Computed values

r2SCAN gives In₅GaN₃Sb₃ (P3m1) a formation energy of 0.00 eV per atom.